Calculated properties

Crystal; System; Theory; Remark; WF [eV]
TaSe2; isolated sheet; GGA-PBEsol; -; 4.7
MoReSe4; isolated sheet; GGA-PBE; -; 4.3
HfSeTe; isolated sheet; GGA-PBEsol; doubtful; 4.8
HfPtS2Te2; isolated sheet, uniaxially strained by +1.5% along a shortest lattice vector; GGA-PBEsol; -; 4.7
InSbTe3; sheet, on the lattice of BiSbTe3; rev-vdW-DF2; -; 5.2
ordered Hf0.5Zr0.5SnSe4; isolated sheet, +1.5% equibiaxial in-plane strain; revPBE; -; 5.7
ZrSnSe4; isolated sheet, lattice fixed to that of ZrTiSe4; PBE+SOC; -; 5.3
ordered VS0.25Se0.25Te1.5; isolated sheet; r²SCAN+D3(BJ); doubtful; 5.0